Calculated properties

Formula  Symmetry  System  Method  Re–Te nearest-neighbour bond length for charge +1 [angstrom]  Magnitude of the Re displacement from its lattice site for defect charge +1 [angstrom]  Re–Te nearest-neighbour bond length for charge 0 [angstrom]  Magnitude of the Re displacement from its lattice site for defect charge 0 [angstrom]
rhombohedral Sb2Te3  R-3m  Re on Sb's site  DD-RSH-CAM  2.75  0.28  2.70  0.25